Simulation summary

Calculations on Al on Zr's site next to N on O's site in HfZrO4 (space group Pc) (polar orthorhombic phase, Hf and Zr in alternate (001) planes, charge +3, spin 1/2, on the O site with 1 Hf and 2 Zr at a mean 2.11 Å, about C1 symmetry, nucleus: Zr with 7 O at 2.09 to 2.30 Å, 3.01 Å from the atom with the most spin) with r²SCAN on HSE06 geometries (remark: the isotropic part lacks core polarization; in a test radical the isotropic part was over 25% off the all-electron value) yield an axial hyperfine parameter b of ⁹¹Zr (defined by A∥ = a + 2b) of -1.13 MHz.
Calculations on Sc on Zr's site next to a vacancy of O in monoclinic ZrO2 (space group P21/c) (charge +2, spin 1/2, on the O site with 3 Zr at a mean 2.09 Å, about C1 symmetry, nucleus: Zr with 7 O at 2.05 to 2.36 Å, 2.36 Å from the atom with the most spin) with r²SCAN on HSE06 geometries (remark: the isotropic part lacks core polarization; in a test radical the isotropic part was over 25% off the all-electron value) yield an axial hyperfine parameter b of ⁹¹Zr (defined by A∥ = a + 2b) of -0.79 MHz.
Calculations on La on Zr's site next to La on Zr's site in ZrSiO4 (space group I41/amd) (charge +2, spin 2, about C2 symmetry, nucleus: Zr with 8 O at 2.05 to 2.30 Å, 2.11 Å from the atom with the most spin, mean of 2 alike) with r²SCAN on HSE06 geometries (remark: the defect's images may have set the spin's place; the isotropic part lacks core polarization; in a test radical the isotropic part was over 25% off the all-electron value) yield an axial hyperfine parameter b of ⁹¹Zr (defined by A∥ = a + 2b) of 0.12 MHz.